Simulation summary

Calculations on a (11-20) slab of Ga4HgSb4Te (space group R3m) (4.4 Å thick film) with HSE yield a theoretical bandgap of 1.59 eV.